1. orthorhombic AgBi₂Sb in Pmmm, No. 47: DFT (LDA) calculated band gap 0.00 eV
2. Ta5W3 in R32: vdW-DF-C09 calculated band gap 0.00 eV